With harmonic phonons (r²SCAN+U, with PBEsol+U's Born charges), we obtain for Mn3Al2Si3O12 (Ia-3d) a 1D u_rms(O) at 298 K (r2SCAN+U) of 0.07 Å and an O-projected average phonon frequency ω_avg (r²SCAN+U) of 512 1/cm.